First-principles data

formula; space group; method; remark; result
Ti2Fe2RhSn; P-3m1; DFT (r2SCAN); the magnetic order is undecided; magnetic moment 0.0 Bohr magnetons per atom
V2Mn3; C2/m; DFT (r2SCAN); -; "crystal density 6.45 g cm⁻³; ΔE vs. competing phases 41 meV atom⁻¹; cohesive energy Ec 3.95 eV/atom; density of states at the Fermi energy 0.61 per eV per atom"
(0001) LaNdMn2As2Te2 surface; P3m1; r2SCAN+rVV10; -; E_surf 0.1 J m⁻²
SnC; P-3m1; r2SCAN+rVV10; -; V/N 23 Å³/atom